Relaxed structures from a DFT study of Ga on Zn's site next to a vacancy of Zn in ZnO (P63mc)

They can include metastable forms and reference structures, such as a clean host or a free molecule. Learned potentials proposed many of the starting structures, and made any amorphous part.

A periodic cell (GaO150Zn148, charge +1, net moment 2 μB), relaxed in HSE06:
299
Lattice="16.2469 0 0 -8.1234 14.0702 0 0 0 15.663" pbc="T T T"
Zn 0.005 1.866 0.005
Zn 3.243 1.866 0.006
Zn 6.508 1.883 0.007
Zn 12.987 1.883 0.007
Zn -1.633 4.692 0.011
Zn 1.624 4.696 0.032
Zn 4.881 4.692 0.011
Zn -0.001 7.503 -0.001
Zn 3.249 7.503 -0.001
Zn -1.621 10.314 0
Zn 4.869 10.314 0
Zn -3.241 13.139 0.012
Zn 6.489 13.139 0.012
O -6.499 13.1 1.889
O -0.018 1.881 2.004
O 3.266 1.881 2.004
O 6.503 1.876 1.985
O 9.748 1.876 1.978
O 12.992 1.876 1.985
O -1.627 4.692 1.988
O 1.624 4.689 2.002
O 4.875 4.692 1.988
O 8.123 4.691 1.978
O 11.372 4.691 1.978
O -3.25 7.505 1.977
O 0 7.503 1.982
O 3.249 7.503 1.982
O 6.499 7.505 1.977
O 9.748 7.504 1.974
O -4.876 10.316 1.972
O -1.626 10.318 1.981
O 1.624 10.317 1.98
O 4.874 10.318 1.981
O 8.124 10.315 1.972
O -3.253 13.132 1.984
O -0.002 13.131 1.976
O 3.25 13.131 1.976
O 6.501 13.132 1.984
Zn 4.884 0.941 2.621
Zn 8.128 0.936 2.609
Zn 11.367 0.936 2.609
Zn 14.611 0.941 2.621
Zn 1.624 0.953 2.572
Zn -0.007 3.755 2.623
Zn 3.255 3.755 2.623
Zn 6.503 3.754 2.612
Zn 9.748 3.752 2.605
Zn 12.992 3.754 2.612
Zn -1.627 6.57 2.611
Zn 1.624 6.572 2.616
Zn 4.875 6.57 2.611
Zn 8.124 6.566 2.605
Zn 11.372 6.566 2.605
Zn -3.247 9.376 2.607
Zn 0.001 9.38 2.609
Zn 3.248 9.38 2.609
Zn 6.495 9.376 2.607
Zn 9.748 9.372 2.607
Zn -4.858 12.176 2.609
Zn -1.619 12.191 2.61
Zn 1.624 12.193 2.605
Zn 4.867 12.191 2.61
Zn 8.106 12.176 2.609
O 1.624 0.927 4.563
O 4.878 0.934 4.603
O 8.124 0.936 4.592
O 11.371 0.936 4.592
O 14.617 0.934 4.603
O -0.002 3.753 4.607
O 3.25 3.753 4.607
O 6.5 3.752 4.595
O 9.748 3.752 4.59
O 12.995 3.752 4.595
O -1.627 6.569 4.594
O 1.624 6.57 4.598
O 4.875 6.569 4.594
O 8.124 6.569 4.59
O 11.371 6.569 4.59
O -3.252 9.383 4.589
O -0.001 9.381 4.592
O 3.25 9.381 4.592
O 6.5 9.383 4.59
O 9.748 9.382 4.587
O -4.879 12.194 4.577
O -1.625 12.192 4.591
O 1.624 12.194 4.589
O 4.874 12.192 4.591
O 8.127 12.194 4.577
Zn 0.001 1.871 5.205
Zn 3.247 1.871 5.205
Zn 6.505 1.878 5.218
Zn 9.748 1.877 5.216
Zn 12.991 1.877 5.218
Zn -1.631 4.694 5.218
Zn 1.624 4.696 5.217
Zn 4.879 4.694 5.218
Zn 8.126 4.693 5.216
Zn 11.369 4.693 5.216
Zn -3.253 7.507 5.218
Zn -0.003 7.507 5.219
Zn 3.251 7.507 5.219
Zn 6.501 7.507 5.218
Zn 9.748 7.506 5.218
Zn -4.876 10.315 5.219
Zn -1.626 10.316 5.218
Zn 1.624 10.319 5.216
Zn 4.874 10.316 5.218
Zn 8.125 10.315 5.219
Zn -6.499 13.129 5.211
Zn -3.249 13.126 5.215
Zn 0.001 13.13 5.218
Zn 3.248 13.13 5.218
Zn 6.497 13.126 5.215
O -0.003 1.874 7.2
O 3.251 1.874 7.2
O 6.503 1.878 7.205
O 9.748 1.877 7.203
O 12.992 1.878 7.205
O -1.631 4.694 7.206
O 1.624 4.695 7.205
O 4.879 4.694 7.206
O 8.124 4.694 7.203
O 11.371 4.694 7.203
O -3.252 7.508 7.204
O -0.002 7.505 7.205
O 3.251 7.505 7.205
O 6.501 7.508 7.204
O 9.748 7.51 7.204
O -4.877 10.319 7.2
O -1.627 10.317 7.204
O 1.624 10.318 7.202
O 4.876 10.317 7.204
O 8.125 10.319 7.2
O -6.499 13.125 7.188
O -3.251 13.126 7.198
O -0.001 13.131 7.203
O 3.249 13.131 7.203
O 6.499 13.126 7.198
Zn 1.624 0.924 7.787
Zn 4.884 0.929 7.805
Zn 8.127 0.935 7.825
Zn 11.368 0.935 7.825
Zn 14.611 0.929 7.805
Zn -0.004 3.759 7.803
Zn 3.252 3.759 7.803
Zn 6.504 3.755 7.825
Zn 9.748 3.754 7.824
Zn 12.991 3.755 7.825
Zn -1.629 6.572 7.825
Zn 1.624 6.574 7.824
Zn 4.878 6.572 7.825
Zn 8.125 6.57 7.826
Zn 11.37 6.57 7.826
Zn -3.254 9.384 7.83
Zn -0.001 9.383 7.824
Zn 3.249 9.383 7.824
Zn 6.502 9.384 7.83
Zn 9.748 9.384 7.835
Zn -4.876 12.192 7.831
Zn -1.624 12.191 7.827
Zn 1.624 12.193 7.826
Zn 4.873 12.191 7.827
Zn 8.125 12.192 7.831
O 1.624 0.938 9.785
O 4.879 0.931 9.803
O 8.124 0.936 9.814
O 11.371 0.936 9.814
O 14.616 0.931 9.803
O 0.001 3.754 9.803
O 3.248 3.754 9.803
O 6.498 3.751 9.815
O 9.748 3.753 9.812
O 12.997 3.751 9.815
O -1.627 6.568 9.815
O 1.624 6.568 9.814
O 4.876 6.568 9.815
O 8.125 6.569 9.813
O 11.371 6.569 9.813
O -3.256 9.386 9.817
O 0 9.38 9.812
O 3.249 9.38 9.812
O 6.504 9.386 9.817
O 9.748 9.391 9.823
O -4.872 12.203 9.807
O -1.623 12.194 9.816
O 1.624 12.193 9.814
O 4.872 12.194 9.816
O 8.12 12.203 9.807
Zn 0.008 1.864 10.32
Zn 3.241 1.864 10.32
Zn 6.504 1.875 10.424
Zn 9.748 1.879 10.43
Zn 12.991 1.875 10.424
Zn -1.629 4.695 10.424
Zn 1.624 4.697 10.418
Zn 4.878 4.695 10.424
Zn 8.126 4.695 10.432
Zn 11.37 4.695 10.432
Zn -3.255 7.51 10.432
Zn -0.003 7.508 10.431
Zn 3.251 7.508 10.431
Zn 6.503 7.51 10.432
Zn 9.748 7.512 10.434
Zn -4.876 10.333 10.45
Zn -1.626 10.315 10.432
Zn 1.624 10.317 10.433
Zn 4.874 10.315 10.432
Zn 8.125 10.333 10.45
Zn -3.25 13.121 10.434
Zn 0.001 13.13 10.435
Zn 3.247 13.13 10.435
Zn 6.499 13.121 10.434
Zn -6.499 13.137 10.489
O -0.235 2.015 12.324
O 3.483 2.015 12.324
O 6.503 1.877 12.42
O 9.748 1.881 12.419
O 12.993 1.877 12.42
O -1.627 4.69 12.421
O 1.624 4.698 12.419
O 4.875 4.69 12.421
O 8.123 4.693 12.421
O 11.373 4.693 12.421
O -3.252 7.504 12.422
O -0.004 7.5 12.421
O 3.252 7.5 12.421
O 6.5 7.504 12.422
O 9.748 7.512 12.422
O -4.862 10.325 12.442
O -1.619 10.309 12.421
O 1.624 10.315 12.422
O 4.868 10.309 12.421
O 8.11 10.325 12.442
O -6.499 13.07 12.401
O -3.243 13.117 12.434
O -0.001 13.131 12.425
O 3.25 13.131 12.425
O 6.491 13.116 12.434
Zn 8.137 0.934 13.046
Zn 11.358 0.934 13.046
Zn 6.509 3.756 13.049
Zn 9.748 3.757 13.045
Zn 12.986 3.756 13.049
Zn -1.634 6.58 13.048
Zn 1.624 6.593 13.05
Zn 4.883 6.58 13.048
Zn 8.128 6.571 13.043
Zn 11.368 6.571 13.043
Zn -3.248 9.381 13.044
Zn 0.003 9.378 13.046
Zn 3.246 9.377 13.046
Zn 6.496 9.381 13.044
Zn 9.748 9.394 13.033
Zn -4.913 12.229 13.015
Zn -1.613 12.173 13.045
Zn 1.624 12.189 13.045
Zn 4.862 12.173 13.045
Zn 8.162 12.229 13.015
Zn 4.957 0.875 13.084
Zn 14.539 0.874 13.084
Zn 0.004 3.856 13.099
Zn 3.244 3.856 13.099
O 4.875 0.937 15.039
O 8.12 0.936 15.03
O 11.375 0.936 15.03
O 14.62 0.937 15.039
O 0.006 3.743 15.048
O 3.242 3.743 15.049
O 6.495 3.752 15.032
O 9.748 3.752 15.031
O 13 3.752 15.032
O -1.624 6.563 15.032
O 1.624 6.557 15.033
O 4.873 6.563 15.032
O 8.121 6.569 15.03
O 11.374 6.569 15.03
O -3.256 9.394 15.035
O -0.001 9.378 15.032
O 3.249 9.377 15.032
O 6.504 9.394 15.035
O 9.748 9.387 15.027
O -1.644 12.194 15.035
O 1.624 12.193 15.031
O 4.892 12.194 15.035
O -4.964 12.249 15.081
O 8.212 12.249 15.081
O 1.624 0.865 15.271
Zn 9.748 1.876 15.658
Zn 8.125 4.694 15.657
Zn 11.37 4.694 15.657
Zn -3.251 7.508 15.656
Zn 6.499 7.508 15.656
Zn 9.748 7.503 15.652
Zn -4.88 10.304 15.658
Zn 1.624 10.316 15.659
Zn 8.128 10.304 15.658
Zn -0.002 13.129 15.656
Zn 3.25 13.129 15.656
Ga -6.499 13.162 15.651

A periodic cell (GaO150Zn148, net moment 1 μB), relaxed in HSE06:
299
Lattice="16.2469 0 0 -8.1234 14.0702 0 0 0 15.663" pbc="T T T"
Zn -0.003 1.872 0.003
Zn 12.991 1.869 0.002
Zn -1.624 4.689 0.002
Zn -3.247 7.509 -0.001
Zn 0 7.509 -0.001
Zn 3.248 7.507 -0.001
Zn 6.495 7.507 0
Zn 9.747 7.508 -0.001
Zn 1.623 10.327 -0.001
Zn 4.871 10.325 0.005
Zn 8.122 10.322 0.001
Zn -6.498 13.133 -0.001
Zn 3.245 13.135 0.001
Zn 6.493 13.134 0.01
O 6.497 1.882 1.95
O 9.745 1.87 1.941
O -0.005 1.873 1.988
O 3.25 1.874 1.979
O 12.995 1.882 1.973
O -1.625 4.692 1.989
O 1.624 4.692 1.982
O 4.871 4.693 1.981
O 8.12 4.689 1.969
O 11.375 4.687 1.976
O -3.25 7.505 1.987
O -0.001 7.506 1.985
O 3.249 7.506 1.984
O 6.498 7.506 1.987
O 9.746 7.503 1.988
O -4.875 10.32 1.983
O -1.625 10.322 1.981
O 1.624 10.319 1.984
O 4.872 10.326 1.99
O 8.122 10.32 1.987
O -6.5 13.131 1.984
O -3.246 13.134 1.98
O 0.006 13.127 1.955
O 3.241 13.131 1.972
O 6.49 13.135 1.996
Zn 9.744 3.715 2.497
Zn 1.626 0.939 2.607
Zn 4.891 0.944 2.612
Zn 14.606 0.944 2.622
Zn 0.002 3.749 2.604
Zn 3.249 3.747 2.602
Zn 6.492 3.737 2.595
Zn 13.001 3.742 2.604
Zn -1.623 6.568 2.608
Zn 1.624 6.567 2.605
Zn 4.871 6.565 2.606
Zn 8.119 6.562 2.598
Zn 11.374 6.565 2.597
Zn -3.246 9.388 2.605
Zn -0.002 9.386 2.607
Zn 3.246 9.385 2.607
Zn 6.494 9.386 2.607
Zn 9.748 9.384 2.607
Zn -4.868 12.201 2.607
Zn -1.61 12.209 2.614
Zn 1.619 12.204 2.611
Zn 4.854 12.208 2.626
Zn 8.119 12.199 2.609
Zn 8.133 0.94 2.653
Zn 11.348 0.945 2.662
O 7.981 0.878 4.541
O 9.747 4.033 4.49
O 1.621 0.937 4.593
O 4.838 0.944 4.592
O 11.497 0.889 4.561
O 14.647 0.949 4.612
O 0.01 3.756 4.593
O 3.238 3.755 4.59
O 6.474 3.758 4.586
O 13.021 3.753 4.605
O -1.625 6.565 4.598
O 1.624 6.567 4.593
O 4.873 6.566 4.595
O 8.122 6.563 4.594
O 11.373 6.565 4.592
O -3.255 9.375 4.592
O 0 9.373 4.595
O 3.248 9.372 4.595
O 6.499 9.377 4.596
O 9.746 9.377 4.595
O -4.876 12.193 4.593
O -1.631 12.17 4.594
O 1.628 12.18 4.604
O 4.867 12.178 4.616
O 8.119 12.195 4.596
Zn 0.012 1.881 5.218
Zn 3.241 1.878 5.218
Zn 6.514 1.859 5.207
Zn 12.977 1.862 5.188
Zn -1.599 4.693 5.218
Zn 1.627 4.695 5.219
Zn 4.853 4.688 5.217
Zn -3.242 7.513 5.217
Zn 0.002 7.505 5.217
Zn 3.247 7.502 5.217
Zn 6.489 7.51 5.217
Zn 9.746 7.509 5.219
Zn -4.873 10.323 5.214
Zn -1.624 10.317 5.214
Zn 1.623 10.317 5.212
Zn 4.868 10.313 5.214
Zn 8.122 10.322 5.214
Zn -6.498 13.133 5.211
Zn -3.234 13.14 5.199
Zn 6.485 13.138 5.201
Zn 0.01 13.18 5.195
Zn 3.221 13.182 5.175
Zn 8.019 4.714 5.255
Zn 11.468 4.721 5.254
O -0.014 1.881 7.211
O 3.241 1.881 7.208
O 6.499 1.883 7.21
O -1.633 4.675 7.21
O 1.622 4.692 7.207
O 4.874 4.692 7.205
O 8.128 4.683 7.212
O 11.379 4.693 7.211
O -3.25 7.498 7.203
O 0 7.501 7.206
O 3.249 7.504 7.206
O 6.5 7.503 7.204
O 9.746 7.5 7.204
O -4.876 10.315 7.202
O -1.625 10.31 7.204
O 1.635 10.328 7.206
O 4.866 10.328 7.208
O 8.119 10.316 7.203
O -6.503 13.134 7.201
O -3.252 13.133 7.195
O 0.001 13.125 7.201
O 6.495 13.134 7.2
O 12.918 1.828 7.258
O 3.253 13.236 7.251
O 9.83 1.849 7.481
Zn 1.623 0.938 7.827
Zn 4.876 0.938 7.815
Zn 8.136 0.942 7.773
Ga 11.359 0.949 7.82
Zn 14.637 0.923 7.832
Zn 6.49 3.744 7.84
Zn 9.752 3.749 7.833
Zn 0.006 3.755 7.837
Zn 3.249 3.753 7.831
Zn 12.996 3.762 7.848
Zn -1.624 6.565 7.829
Zn 1.625 6.567 7.832
Zn 4.873 6.566 7.831
Zn 8.123 6.569 7.839
Zn 11.371 6.578 7.841
Zn -3.25 9.381 7.826
Zn 0.002 9.382 7.823
Zn 3.248 9.376 7.832
Zn 6.495 9.381 7.827
Zn 9.746 9.382 7.827
Zn -4.873 12.196 7.818
Zn -1.627 12.195 7.809
Zn 1.603 12.196 7.821
Zn 4.887 12.191 7.824
Zn 8.125 12.192 7.822
O 11.415 0.916 9.724
O 1.622 0.936 9.813
O 4.867 0.937 9.805
O 8.111 0.926 9.806
O 14.628 0.934 9.81
O 12.997 3.75 9.821
O -0.001 3.752 9.82
O 3.247 3.754 9.816
O 6.498 3.757 9.821
O 9.754 3.779 9.835
O -1.625 6.564 9.814
O 1.624 6.567 9.817
O 4.873 6.569 9.816
O 8.122 6.571 9.819
O 11.375 6.571 9.82
O -3.251 9.378 9.812
O 0.001 9.379 9.81
O 3.251 9.38 9.816
O 6.499 9.38 9.812
O 9.747 9.379 9.813
O -4.878 12.192 9.807
O -1.63 12.187 9.801
O 1.63 12.194 9.804
O 4.881 12.191 9.805
O 8.124 12.192 9.809
Zn 0.007 1.876 10.444
Zn 3.249 1.875 10.435
Zn 6.497 1.869 10.422
Zn 9.732 1.88 10.37
Zn 13.023 1.88 10.445
Zn -1.62 4.695 10.447
Zn 1.626 4.692 10.445
Zn 4.871 4.692 10.441
Zn 8.12 4.695 10.448
Zn -3.246 7.508 10.445
Zn 0 7.506 10.44
Zn 3.249 7.504 10.444
Zn 6.496 7.506 10.444
Zn 9.748 7.507 10.445
Zn -4.874 10.319 10.437
Zn -1.626 10.318 10.433
Zn 1.623 10.316 10.436
Zn 4.876 10.313 10.441
Zn 8.124 10.318 10.44
Zn -6.497 13.13 10.437
Zn -3.25 13.131 10.426
Zn -0.009 13.13 10.42
Zn 3.255 13.105 10.435
Zn 6.505 13.126 10.442
Zn 11.375 4.7 10.456
O -0.003 1.876 12.426
O 3.246 1.876 12.42
O 6.496 1.877 12.41
O 9.761 1.871 12.368
O 12.998 1.873 12.412
O -1.623 4.69 12.428
O 1.623 4.691 12.429
O 4.87 4.693 12.425
O 8.123 4.692 12.432
O 11.379 4.692 12.437
O -3.248 7.504 12.429
O -0.001 7.504 12.425
O 3.249 7.506 12.428
O 6.498 7.507 12.428
O 9.748 7.506 12.43
O -4.875 10.318 12.423
O -1.624 10.316 12.418
O 1.626 10.317 12.419
O 4.873 10.321 12.424
O 8.122 10.32 12.426
O -6.501 13.132 12.423
O -3.251 13.13 12.412
O 0.001 13.125 12.406
O 3.253 13.134 12.404
O 6.498 13.132 12.422
Zn 4.875 0.936 13.039
Zn 8.129 0.938 13.009
Zn 11.368 0.938 13.037
Zn 6.494 3.748 13.04
Zn 9.749 3.739 13.031
Zn 0 9.383 13.05
Zn -4.872 12.196 13.048
Zn -1.625 12.196 13.04
Zn 1.623 12.195 13.04
Zn 1.625 0.937 13.052
Zn 14.623 0.934 13.055
Zn 3.248 3.75 13.05
Zn 13.002 3.749 13.052
Zn 0.001 3.75 13.056
Zn -1.624 6.567 13.055
Zn 1.624 6.568 13.053
Zn 4.873 6.567 13.053
Zn 8.122 6.568 13.053
Zn 11.373 6.57 13.056
Zn -3.248 9.384 13.05
Zn 3.249 9.382 13.053
Zn 6.497 9.383 13.055
Zn 9.748 9.384 13.052
Zn 4.874 12.196 13.053
Zn 8.123 12.195 13.055
O 1.622 0.938 15.036
O 4.871 0.935 15.021
O 8.123 0.935 14.992
O 11.376 0.935 15.011
O 14.62 0.936 15.034
O 9.749 3.748 15.023
O 13.001 3.749 15.033
O -0.001 3.75 15.04
O 3.248 3.751 15.034
O 6.494 3.753 15.024
O -1.625 6.566 15.04
O 1.624 6.567 15.038
O 4.873 6.568 15.038
O 8.122 6.571 15.039
O 11.373 6.569 15.042
O -3.249 9.382 15.036
O 0.001 9.382 15.034
O 3.249 9.383 15.038
O 6.496 9.384 15.04
O 9.747 9.383 15.038
O -4.875 12.196 15.033
O -1.627 12.195 15.022
O 1.628 12.195 15.018
O 4.874 12.197 15.033
O 8.119 12.197 15.04
Zn 6.504 1.868 15.643
Zn 9.744 1.858 15.63
Zn 8.117 4.687 15.637
Zn 11.376 4.687 15.643
Zn 0.001 13.137 15.648
Zn 3.253 1.872 15.659
Zn 1.625 4.69 15.66
Zn 4.873 4.688 15.658
Zn -4.873 10.323 15.66
Zn -1.623 10.326 15.661
Zn -3.246 13.135 15.66

A periodic cell (GaO150Zn148, charge -1), relaxed in HSE06:
299
Lattice="16.2469 0 0 -8.1234 14.0702 0 0 0 15.663" pbc="T T T"
Zn -0.001 1.872 0.018
Zn 3.271 1.87 0
Zn 6.481 1.861 0.009
Zn 9.738 1.871 0.004
Zn 12.997 1.877 0.005
Zn -1.623 4.696 0.001
Zn 1.623 4.693 0.007
Zn 4.872 4.686 0
Zn 8.119 4.693 0.001
Zn 11.372 4.702 0.004
Zn -3.255 7.539 0.009
Zn -0.006 7.51 0.004
Zn 3.247 7.506 0.002
Zn 6.501 7.509 0
Zn 9.752 7.528 0.009
Zn -4.879 10.326 0.044
Zn -1.638 10.326 0
Zn 1.617 10.321 0.004
Zn 4.871 10.318 0.007
Zn 8.14 10.302 0
Ga -6.504 13.136 0.003
Zn -3.259 13.133 0.044
Zn -0.033 13.12 0.009
Zn 3.245 13.129 0.001
Zn 6.501 13.136 0.018
O -6.712 13.255 1.79
O -4.88 10.126 1.914
O -3.086 13.234 1.914
O -0.005 1.899 1.983
O 3.243 1.889 1.969
O 6.507 1.91 1.982
O 9.747 1.875 1.986
O 13 1.875 1.986
O -1.62 4.687 1.982
O 1.627 4.696 1.988
O 4.867 4.697 1.983
O 8.12 4.692 1.982
O 11.373 4.692 1.986
O -3.227 7.482 1.981
O 0.01 7.501 1.986
O 3.249 7.504 1.985
O 6.489 7.507 1.983
O 9.723 7.48 1.982
O -1.606 10.308 1.976
O 1.632 10.312 1.986
O 4.871 10.314 1.988
O 8.109 10.317 1.969
O 0.031 13.124 1.981
O 3.254 13.13 1.982
O 6.476 13.126 1.983
Zn 1.642 0.92 2.603
Zn 4.867 0.908 2.607
Zn 8.102 0.925 2.594
Zn 11.37 0.937 2.605
Zn 14.634 0.931 2.604
Zn 3.25 3.748 2.614
Zn 0.002 3.758 2.617
Zn 6.497 3.759 2.612
Zn 9.745 3.754 2.603
Zn 12.997 3.756 2.605
Zn -1.621 6.567 2.61
Zn 1.627 6.568 2.615
Zn 4.872 6.567 2.612
Zn 8.117 6.565 2.612
Zn 11.373 6.592 2.594
Zn -3.271 9.415 2.601
Zn -0.004 9.383 2.612
Zn 3.249 9.378 2.615
Zn 6.502 9.382 2.614
Zn 9.771 9.402 2.607
Zn -1.666 12.196 2.601
Zn 1.626 12.191 2.61
Zn 4.869 12.19 2.617
Zn 8.148 12.189 2.603
O 1.615 0.946 4.58
O 8.127 0.941 4.589
O 11.375 0.938 4.594
O 14.62 0.939 4.593
O 4.879 0.961 4.599
O 0 3.756 4.602
O 3.247 3.753 4.599
O 6.498 3.762 4.6
O 9.748 3.752 4.593
O 12.999 3.751 4.594
O -1.617 6.557 4.599
O 1.628 6.565 4.601
O 4.872 6.567 4.599
O 8.115 6.562 4.6
O 11.372 6.562 4.589
O -3.235 9.363 4.597
O 0.007 9.376 4.6
O 3.252 9.378 4.601
O 6.497 9.382 4.6
O 9.731 9.364 4.599
O -1.602 12.19 4.597
O 1.636 12.192 4.599
O 4.871 12.192 4.602
O 8.112 12.199 4.58
O -4.878 12.196 4.977
Zn 0.001 1.875 5.215
Zn 3.248 1.863 5.214
Zn 6.5 1.878 5.212
Zn 9.746 1.876 5.21
Zn 12.998 1.876 5.216
Zn -1.626 4.688 5.222
Zn 1.625 4.689 5.223
Zn 4.872 4.688 5.22
Zn 8.125 4.689 5.219
Zn 11.372 4.692 5.211
Zn -3.248 7.503 5.208
Zn -0.001 7.505 5.219
Zn 3.25 7.504 5.224
Zn 6.499 7.507 5.22
Zn 9.748 7.502 5.212
Zn -4.872 10.32 5.175
Zn -1.633 10.323 5.211
Zn 1.623 10.319 5.219
Zn 4.876 10.318 5.223
Zn 8.135 10.326 5.214
Zn -6.495 13.13 5.208
Zn -3.25 13.129 5.174
Zn 0.002 13.132 5.209
Zn 3.25 13.135 5.222
Zn 6.501 13.132 5.215
O -0.009 1.887 7.205
O 3.245 1.885 7.207
O 6.508 1.89 7.204
O 9.752 1.878 7.202
O 12.996 1.877 7.206
O -1.626 4.687 7.21
O 1.623 4.694 7.211
O 4.873 4.695 7.209
O 8.125 4.689 7.208
O 11.373 4.686 7.202
O -3.243 7.487 7.202
O 0.004 7.5 7.208
O 3.249 7.504 7.212
O 6.494 7.503 7.209
O 9.741 7.489 7.204
O -4.875 10.263 7.227
O -1.615 10.313 7.206
O 1.63 10.317 7.208
O 4.871 10.318 7.212
O 8.113 10.317 7.207
O 0.018 13.136 7.202
O 3.251 13.135 7.21
O 6.485 13.135 7.205
O -6.549 13.162 7.243
O -3.202 13.161 7.227
Zn -4.869 12.192 7.661
Zn 1.62 0.949 7.831
Zn 4.879 0.944 7.818
Zn 8.123 0.938 7.818
Zn 11.371 0.94 7.828
Zn 14.622 0.938 7.825
Zn -0.002 3.756 7.831
Zn 3.249 3.754 7.827
Zn 6.5 3.756 7.828
Zn 9.749 3.752 7.826
Zn 12.995 3.753 7.828
Zn -1.623 6.564 7.828
Zn 1.625 6.568 7.833
Zn 4.873 6.567 7.833
Zn 8.12 6.564 7.828
Zn 11.373 6.567 7.818
Zn -3.246 9.372 7.815
Zn 0.002 9.379 7.823
Zn 3.248 9.38 7.833
Zn 6.497 9.379 7.827
Zn 9.745 9.373 7.818
Zn -1.616 12.195 7.815
Zn 1.627 12.194 7.828
Zn 4.87 12.194 7.831
Zn 8.112 12.193 7.831
O -4.874 12.195 9.737
O 8.128 0.941 9.809
O 11.372 0.94 9.818
O 14.618 0.941 9.818
O 1.62 0.954 9.825
O 4.875 0.951 9.815
O -0.003 3.756 9.821
O 3.249 3.761 9.817
O 6.499 3.757 9.817
O 9.748 3.752 9.816
O 12.996 3.753 9.818
O -1.623 6.564 9.817
O 1.625 6.568 9.821
O 4.872 6.568 9.821
O 8.119 6.564 9.817
O 11.372 6.561 9.809
O -3.242 9.372 9.811
O 0.007 9.376 9.812
O 3.248 9.38 9.821
O 6.491 9.377 9.817
O 9.737 9.373 9.815
O -1.614 12.192 9.811
O 1.628 12.194 9.817
O 4.87 12.195 9.821
O 8.108 12.191 9.825
Zn -0.006 1.88 10.439
Zn 3.253 1.882 10.429
Zn 6.502 1.877 10.431
Zn 9.746 1.877 10.441
Zn 12.993 1.879 10.441
Zn -1.628 4.693 10.443
Zn 1.623 4.693 10.441
Zn 4.876 4.691 10.441
Zn 8.124 4.69 10.442
Zn 11.371 4.692 10.441
Zn -3.252 7.504 10.432
Zn -0.003 7.506 10.441
Zn 3.248 7.505 10.444
Zn 6.499 7.503 10.441
Zn 9.75 7.501 10.431
Zn -4.873 10.335 10.38
Zn -1.623 10.317 10.421
Zn 1.622 10.32 10.441
Zn 4.871 10.319 10.441
Zn 8.12 10.312 10.429
Zn -6.482 13.123 10.371
Zn -3.263 13.123 10.38
Zn -0.001 13.135 10.432
Zn 3.245 13.134 10.443
Zn 6.493 13.136 10.439
O -0.003 1.878 12.432
O 3.244 1.882 12.42
O 6.502 1.878 12.415
O 9.747 1.877 12.428
O 12.996 1.877 12.429
O -1.626 4.692 12.43
O 1.623 4.693 12.428
O 4.873 4.691 12.428
O 8.123 4.691 12.428
O 11.371 4.691 12.428
O -3.253 7.502 12.417
O -0.002 7.505 12.427
O 3.248 7.505 12.431
O 6.498 7.505 12.428
O 9.748 7.501 12.415
O -4.876 10.331 12.386
O -1.621 10.316 12.404
O 1.623 10.32 12.427
O 4.871 10.319 12.428
O 8.116 10.32 12.42
O -6.501 13.133 12.382
O -3.261 13.128 12.386
O 0 13.137 12.417
O 3.247 13.133 12.43
O 6.496 13.134 12.432
Zn 1.627 0.932 12.996
Zn 4.877 0.929 13.023
Zn 3.249 3.755 13.049
Zn -3.254 9.388 13.024
Zn 6.496 9.38 13.049
Zn 9.757 9.382 13.023
Zn -4.877 12.196 13.002
Zn -1.634 12.195 13.024
Zn 8.13 12.196 12.996
Zn 8.119 0.937 13.056
Zn 11.368 0.94 13.055
Zn 14.617 0.941 13.054
Zn 6.499 3.748 13.054
Zn -0.002 3.758 13.052
Zn 9.747 3.753 13.057
Zn 12.994 3.756 13.055
Zn -1.631 6.573 13.054
Zn 1.62 6.57 13.054
Zn 4.874 6.566 13.054
Zn 8.127 6.568 13.054
Zn 11.372 6.571 13.056
Zn -0.007 9.385 13.051
Zn 3.244 9.382 13.054
Zn 1.615 12.197 13.054
Zn 4.868 12.193 13.052
O 1.627 0.844 15.019
O 4.861 0.941 14.993
O 8.115 0.933 15.036
O 11.374 0.937 15.039
O 14.632 0.933 15.038
O 0.007 3.737 15.037
O 3.238 3.741 15.034
O 6.494 3.75 15.035
O 9.748 3.752 15.04
O 12.999 3.752 15.039
O -1.629 6.57 15.036
O 1.622 6.565 15.038
O 4.873 6.567 15.039
O 8.123 6.572 15.035
O 11.373 6.576 15.036
O -3.255 9.403 14.995
O -0.002 9.382 15.033
O 3.249 9.383 15.038
O 6.503 9.396 15.034
O 9.739 9.391 14.993
O -1.647 12.188 14.995
O 1.62 12.196 15.036
O 4.891 12.196 15.037
O 8.206 12.239 15.019
O -4.984 12.258 15.021
